Calculated properties

[DFT (r2SCAN)] hexagonal Ni₂Ga (P6₃/mmc): width of the energy range where the principal components of Re ε differ in sign = 0.00 eV, mean imaginary part of the interband dielectric function from 800 to 2500 nm = 46
[DFT (r2SCAN)] Zr3Pd2In (P4/mmm): width of the energy range where the principal components of Re ε differ in sign = 0.00 eV, mean imaginary part of the interband dielectric function from 800 to 2500 nm = 44
[DFT (r2SCAN)] monoclinic Pt₂CuZn₄ (P2₁/c): width of the energy range where the principal components of Re ε differ in sign = 0.00 eV, mean imaginary part of the interband dielectric function from 800 to 2500 nm = 29
[DFT (r2SCAN)] tetragonal SmGa₆ (P4/nbm): width of the energy range where the principal components of Re ε differ in sign = 0.00 eV, mean imaginary part of the interband dielectric function from 800 to 2500 nm = 39